First-principles data

Crystal	Space group	System	Theory	Remark	Result
TmCaNaS3	Imm2	temperature: 300	Boltzmann equation in r2SCAN+rVV10	-	average κ_lat (r2SCAN+vdW, 300 K) 7 W/(m K); smallest eigenvalue of the κ_L tensor at room temperature (r2SCAN-BTE) 4.31 W/(m K); r2SCAN Boltzmann-transport lattice thermal conductivity anisotropy (highest/lowest direction) at room temperature 2.15; mean ratio of phonon line width to phonon frequency at room temperature (DFT-BTE, r2SCAN) 1.60 %; fraction of the phonon thermal conductivity carried by interband tunneling at room temperature (r2SCAN BTE) 2.19 %
IrAsTe	P213	temperature: 300	Boltzmann equation in r2SCAN+rVV10	-	average κ_lat (r2SCAN+vdW, 300 K) 21.9 W/(m K); smallest eigenvalue of the κ_L tensor at room temperature (r2SCAN-BTE) 21.89 W/(m K); r2SCAN Boltzmann-transport lattice thermal conductivity anisotropy (highest/lowest direction) at room temperature 1.00; mean ratio of phonon line width to phonon frequency at room temperature (DFT-BTE, r2SCAN) 0.19 %; fraction of the phonon thermal conductivity carried by interband tunneling at room temperature (r2SCAN BTE) 0.44 %
Mg2SeS	R-3m	temperature: 300	Boltzmann equation in r2SCAN+rVV10	-	average κ_lat (r2SCAN+vdW, 300 K) 6 W/(m K); smallest eigenvalue of the κ_L tensor at room temperature (r2SCAN-BTE) 5.93 W/(m K); r2SCAN Boltzmann-transport lattice thermal conductivity anisotropy (highest/lowest direction) at room temperature 1.01; mean ratio of phonon line width to phonon frequency at room temperature (DFT-BTE, r2SCAN) 1.99 %; fraction of the phonon thermal conductivity carried by interband tunneling at room temperature (r2SCAN BTE) 3.33 %
MgBeSe2	Pna21	temperature: 300	Boltzmann equation in r2SCAN+rVV10	-	average κ_lat (r2SCAN+vdW, 300 K) 14.6 W/(m K); smallest eigenvalue of the κ_L tensor at room temperature (r2SCAN-BTE) 14.06 W/(m K); r2SCAN Boltzmann-transport lattice thermal conductivity anisotropy (highest/lowest direction) at room temperature 1.08; mean ratio of phonon line width to phonon frequency at room temperature (DFT-BTE, r2SCAN) 0.61 %; fraction of the phonon thermal conductivity carried by interband tunneling at room temperature (r2SCAN BTE) 0.82 %
SnCs5As2P	P21/c	temperature: 300	Boltzmann equation in r2SCAN+rVV10	-	average κ_lat (r2SCAN+vdW, 300 K) 0.21 W/(m K); smallest eigenvalue of the κ_L tensor at room temperature (r2SCAN-BTE) 0.18 W/(m K); r2SCAN Boltzmann-transport lattice thermal conductivity anisotropy (highest/lowest direction) at room temperature 1.24; mean ratio of phonon line width to phonon frequency at room temperature (DFT-BTE, r2SCAN) 6.95 %; fraction of the phonon thermal conductivity carried by interband tunneling at room temperature (r2SCAN BTE) 64.50 %
ordered In0.2Al0.8As	I-4m2	temperature: 300	Boltzmann equation in r2SCAN+rVV10	-	average κ_lat (r2SCAN+vdW, 300 K) 26.2 W/(m K); smallest eigenvalue of the κ_L tensor at room temperature (r2SCAN-BTE) 14.22 W/(m K); r2SCAN Boltzmann-transport lattice thermal conductivity anisotropy (highest/lowest direction) at room temperature 2.27; mean ratio of phonon line width to phonon frequency at room temperature (DFT-BTE, r2SCAN) 0.37 %; fraction of the phonon thermal conductivity carried by interband tunneling at room temperature (r2SCAN BTE) 0.31 %
B2BiAs	P-4m2	temperature: 300	Boltzmann equation in r2SCAN+rVV10	-	average κ_lat (r2SCAN+vdW, 300 K) 145.5 W/(m K); smallest eigenvalue of the κ_L tensor at room temperature (r2SCAN-BTE) 85.89 W/(m K); r2SCAN Boltzmann-transport lattice thermal conductivity anisotropy (highest/lowest direction) at room temperature 2.04; mean ratio of phonon line width to phonon frequency at room temperature (DFT-BTE, r2SCAN) 0.10 %; fraction of the phonon thermal conductivity carried by interband tunneling at room temperature (r2SCAN BTE) 0.00 %
ordered Mg0.2Zn0.8S	I-4	temperature: 300	Boltzmann equation in r2SCAN+rVV10	-	average κ_lat (r2SCAN+vdW, 300 K) 20.9 W/(m K); smallest eigenvalue of the κ_L tensor at room temperature (r2SCAN-BTE) 20.30 W/(m K); r2SCAN Boltzmann-transport lattice thermal conductivity anisotropy (highest/lowest direction) at room temperature 1.05; mean ratio of phonon line width to phonon frequency at room temperature (DFT-BTE, r2SCAN) 1.46 %; fraction of the phonon thermal conductivity carried by interband tunneling at room temperature (r2SCAN BTE) 0.77 %
GeOsS	Pmn21	temperature: 300	Boltzmann equation in r2SCAN+rVV10	-	average κ_lat (r2SCAN+vdW, 300 K) 27.8 W/(m K); smallest eigenvalue of the κ_L tensor at room temperature (r2SCAN-BTE) 26.80 W/(m K); r2SCAN Boltzmann-transport lattice thermal conductivity anisotropy (highest/lowest direction) at room temperature 1.10; mean ratio of phonon line width to phonon frequency at room temperature (DFT-BTE, r2SCAN) 0.40 %; fraction of the phonon thermal conductivity carried by interband tunneling at room temperature (r2SCAN BTE) 0.00 %
ThGd2SrAs4	P2/c	temperature: 300	Boltzmann equation in r2SCAN+rVV10	without scattering by electrons or spins	average κ_lat (r2SCAN+vdW, 300 K) 6.3 W/(m K); smallest eigenvalue of the κ_L tensor at room temperature (r2SCAN-BTE) 5.81 W/(m K); r2SCAN Boltzmann-transport lattice thermal conductivity anisotropy (highest/lowest direction) at room temperature 1.13
Be3SiAs2Te2	P-4m2	temperature: 300	Boltzmann equation in r2SCAN+rVV10	-	average κ_lat (r2SCAN+vdW, 300 K) 67.0 W/(m K); smallest eigenvalue of the κ_L tensor at room temperature (r2SCAN-BTE) 42.93 W/(m K); r2SCAN Boltzmann-transport lattice thermal conductivity anisotropy (highest/lowest direction) at room temperature 1.84; mean ratio of phonon line width to phonon frequency at room temperature (DFT-BTE, r2SCAN) 0.21 %; fraction of the phonon thermal conductivity carried by interband tunneling at room temperature (r2SCAN BTE) 0.07 %
Be2GeS4	I-42m	temperature: 300	Boltzmann equation in r2SCAN+rVV10	-	average κ_lat (r2SCAN+vdW, 300 K) 24.7 W/(m K); smallest eigenvalue of the κ_L tensor at room temperature (r2SCAN-BTE) 22.23 W/(m K); r2SCAN Boltzmann-transport lattice thermal conductivity anisotropy (highest/lowest direction) at room temperature 1.33; mean ratio of phonon line width to phonon frequency at room temperature (DFT-BTE, r2SCAN) 0.58 %; fraction of the phonon thermal conductivity carried by interband tunneling at room temperature (r2SCAN BTE) 0.35 %
SnInSiAs	R3m	temperature: 300	Boltzmann equation in r2SCAN+rVV10	-	average κ_lat (r2SCAN+vdW, 300 K) 29.4 W/(m K); smallest eigenvalue of the κ_L tensor at room temperature (r2SCAN-BTE) 28.85 W/(m K); r2SCAN Boltzmann-transport lattice thermal conductivity anisotropy (highest/lowest direction) at room temperature 1.03; mean ratio of phonon line width to phonon frequency at room temperature (DFT-BTE, r2SCAN) 0.60 %; fraction of the phonon thermal conductivity carried by interband tunneling at room temperature (r2SCAN BTE) 0.00 %
Ag2InGaTe4	I-42m	temperature: 300	Boltzmann equation in r2SCAN+rVV10	-	average κ_lat (r2SCAN+vdW, 300 K) 1.45 W/(m K); smallest eigenvalue of the κ_L tensor at room temperature (r2SCAN-BTE) 1.11 W/(m K); r2SCAN Boltzmann-transport lattice thermal conductivity anisotropy (highest/lowest direction) at room temperature 1.45; mean ratio of phonon line width to phonon frequency at room temperature (DFT-BTE, r2SCAN) 4.51 %; fraction of the phonon thermal conductivity carried by interband tunneling at room temperature (r2SCAN BTE) 7.19 %
VMg3Se4	Pm-3m	temperature: 300	Boltzmann equation in r2SCAN+rVV10	without scattering by spins	average κ_lat (r2SCAN+vdW, 300 K) 15.4 W/(m K); smallest eigenvalue of the κ_L tensor at room temperature (r2SCAN-BTE) 15.40 W/(m K); r2SCAN Boltzmann-transport lattice thermal conductivity anisotropy (highest/lowest direction) at room temperature 1.00
ThGd2CaAs4	R-3m	temperature: 300	Boltzmann equation in r2SCAN+rVV10	without scattering by spins	average κ_lat (r2SCAN+vdW, 300 K) 6.9 W/(m K); smallest eigenvalue of the κ_L tensor at room temperature (r2SCAN-BTE) 4.28 W/(m K); r2SCAN Boltzmann-transport lattice thermal conductivity anisotropy (highest/lowest direction) at room temperature 1.93